crystal  space group  case  method  result
Sc3Zn2Ga  P-3m1  +1.6% biaxial strain in the (0001) plane, other dimensions held  DFT-HSE06  lowest q = 0 optical phonon frequency ν_opt (minus sign if imaginary) 104.5 cm-1
CdHgS2  C2  -  DFT-r2SCAN  lowest q = 0 optical phonon frequency ν_opt (minus sign if imaginary) 31.67 cm-1
In2PbBr2I2  C2/m  +1.6% (100) biaxial strain  DFT-PBEsol  lowest q = 0 optical phonon frequency ν_opt (minus sign if imaginary) 25.40 cm-1; average high-frequency dielectric constant 7.156; zero-frequency electronic refractive index (directional average) 2.675
AlB2N3  Imm2  -0.5% uniaxial strain along [010]  DFT-PBEsol  lowest q = 0 optical phonon frequency ν_opt (minus sign if imaginary) 348.9 cm-1; Tr(κL)/3 at 300 K 153.9 W m-1 K-1; isotopically pure lattice thermal conductivity κ_pure at 300 K, averaged over x, y and z 163.2 W m-1 K-1
Mg2C3  C2/m  -  DFT-PBEsol  lowest q = 0 optical phonon frequency ν_opt (minus sign if imaginary) 229.7 cm-1
Ag2Zn3  R-3m  -  PET-MAD-S 1.6 (machine-learned potential)  lowest q = 0 optical phonon frequency ν_opt (minus sign if imaginary) 86.30 cm-1
BeAg2TiSe4  I-4  P = 1 GPa  CAM-B3LYP  lowest q = 0 optical phonon frequency ν_opt (minus sign if imaginary) 39.91 cm-1
NbRh2Al  P4/mmm  -  PET-MAD-S 1.6 (machine-learned potential)  lowest q = 0 optical phonon frequency ν_opt (minus sign if imaginary) 116.8 cm-1
BaInGa3  I-4m2  -  DFT-r2SCAN  lowest q = 0 optical phonon frequency ν_opt (minus sign if imaginary) 50.45 cm-1
Rb2SiP2  Ibam  -  MACE-MPA-0 (machine-learned potential)  lowest q = 0 optical phonon frequency ν_opt (minus sign if imaginary) 62.54 cm-1
AlGaTa2O8  Cm  -  PET-MAD-S 1.6 (machine-learned potential)  lowest q = 0 optical phonon frequency ν_opt (minus sign if imaginary) 90.47 cm-1
Hg2SSe  I-42d  -  DFT (LDA)  lowest q = 0 optical phonon frequency ν_opt (minus sign if imaginary) 21.91 cm-1
rhombohedral GeTe  -  -  AM05  lowest q = 0 optical phonon frequency ν_opt (minus sign if imaginary) 77.87 cm-1
V3W2  R-3m  -  PET-OMAD-S (machine-learned potential)  lowest q = 0 optical phonon frequency ν_opt (minus sign if imaginary) 140.6 cm-1
BiSeBr  P2_1/m  -  PET-MAD-S 1.6+D3(BJ) (machine-learned potential)  lowest q = 0 optical phonon frequency ν_opt (minus sign if imaginary) 38.30 cm-1
TlPF6  R-3m  -  DFT-r2SCAN  lowest q = 0 optical phonon frequency ν_opt (minus sign if imaginary) -41.73 cm-1; average high-frequency dielectric constant 2.224; zero-frequency electronic refractive index (directional average) 1.491; birefringence (ne − no) 0.028
AgCu5  P4/mmm  -  PET-MAD-S 1.6 (machine-learned potential)  lowest q = 0 optical phonon frequency ν_opt (minus sign if imaginary) 78.90 cm-1
Ca2SnO4  Pbam  +3% equibiaxial strain in (001), other strain components zero  PET-MAD-S 1.6 (machine-learned potential)  lowest q = 0 optical phonon frequency ν_opt (minus sign if imaginary) 99.89 cm-1
La4Mg3Ga  R-3m  P = 3 GPa  DFT-HSE06  lowest q = 0 optical phonon frequency ν_opt (minus sign if imaginary) 70.26 cm-1
MgCdGe2P4  I-4  -  DFT-r2SCAN  lowest q = 0 optical phonon frequency ν_opt (minus sign if imaginary) 82.57 cm-1; average high-frequency dielectric constant 9.497; zero-frequency electronic refractive index (directional average) 3.082
CsAcTeSe  R3m  uniaxially strained by +1% along [11-20], zero transverse strain  DFT-PBEsol  lowest q = 0 optical phonon frequency ν_opt (minus sign if imaginary) 45.64 cm-1; average high-frequency dielectric constant 5.508; zero-frequency electronic refractive index (directional average) 2.347
Sb2GeO5  Cmc2_1  -  DFT-PBEsol  lowest q = 0 optical phonon frequency ν_opt (minus sign if imaginary) 55.58 cm-1; average high-frequency dielectric constant 5.247; zero-frequency electronic refractive index (directional average) 2.291
Li3LuBr6  R3  -  DFT-PBEsol  lowest q = 0 optical phonon frequency ν_opt (minus sign if imaginary) 56.76 cm-1; average high-frequency dielectric constant 3.692; zero-frequency electronic refractive index (directional average) 1.922; birefringence (ne − no) 0.009
InB3P3Sb  R3m  -  PET-OMAD-S (machine-learned potential)  lowest q = 0 optical phonon frequency ν_opt (minus sign if imaginary) 54.96 cm-1